compound  space group  case  functional  average distance from each atom to its closest neighbor [Å]  minimum distance from W to its nearest neighbors [Å]  distance from tungsten to the furthest atom in its first coordination sphere [Å]
monoclinic WSnO₅  Pm, monoclinic  ε_biax = +2.25% in the (010) plane, all other strains zero  DFT-r2SCAN  1.898  1.811  2.085